DFT results

Crystal & Space group & Theory & Mean bond length between the V site and its 6 nearest neighbours [angstrom] \\
\hline
monoclinic CuVP2S6 & No. 5 & rev-vdW-DF2 & 2.460 \\
monoclinic lithium vanadium disulfide & No. 12 & PBEsol & 2.379 \\
Ca2VTeO6 & C2/m & PBE & 1.963 \\